First-principles data

According to PBEsol, v_Ti× (next to 6 N) in Ti₃CN₂ (P4/nmm, tetragonal) (48-atom cell, from the pure elements) has an energy of formation of 4.04 eV. At the HSE06 level, Al_Sn in Ag₂SnSiTe₄ (Fmm2, orthorhombic) (1 in 4) shows a calculated widest gap in the density of states around EF of 0.301 eV and a calculated E_LUMO − E_HOMO of 0.000 eV. At the r²SCAN level, the Y-Zn-Ga compound Y₄ZnGa₃ (Imm2, orthorhombic) shows an a-axis length of 4.076 angstrom, a unit-cell parameter b of 4.295 angstrom, a c lattice constant of 21.83 angstrom, a theoretical density of 5.476 g/cm3, a mean nearest-neighbour distance of 2.845 angstrom and a separation of the closest pair of atoms of 2.598 angstrom. At the PBEsol level, a neutral C vacancy (site 3 of 3) in Sn3Si4C3 (P1) (30-atom cell, from the pure elements) shows an energy of formation of 0.54 eV. According to B3LYP, SnPbGe4Si10 (Amm2) has a calculated bandgap of 1.56 eV. At the PBEsol level, Ti₂PBi (P6₃/mmc, hexagonal) shows a DOS near EF (about ±0.2 eV) of 0.437 states/eV per atom, a Voigt–Reuss–Hill shear modulus of 64.95 GPa, an E_VRH of 163.8 GPa, a second-order elastic constant C11 of 175.3 GPa, a second-order elastic constant C12 of 79.39 GPa and a second-order elastic constant C13 of 85.57 GPa. At the PET-OMat-S (machine-learned potential) level, Hᵢ× in USiS (P4/nmm, tetragonal) (24-atom cell, from the pure elements) shows an energy of formation of 0.24 eV. According to PBEsol, Cd_In in Sr-Mg-In compound Sr₃MgIn (C2/c, monoclinic) (1 in 6) has a substitutional energy of 0.43 eV. According to vdW-DF3-opt1, the Ca-Rh-Al compound CaRhAl₁₁ (P1̄, triclinic) has a DOS near EF (about ±0.4 eV) of 0.369 states/eV per atom. At the r²SCAN level, a (001) slab of lanthanum ruthenium telluride (La₅RuTe₄) (I4/m, tetragonal) (12.8 Å film) shows a mean nearest-neighbour distance of 2.964 angstrom, a geometric slab thickness excluding atomic radii of 9.962 angstrom and a separation of the closest pair of atoms of 2.393 angstrom. According to r²SCAN, v_Sc× in rock salt scandium phosphide (32-atom cell, P-rich) has an energy of formation of 3.39 eV. At the HSE06 level, a (112̄0) slab of platinum monoboride (PtB) (P3̄m1, trigonal) (7.7 Å film) shows a work function of 5.20 eV.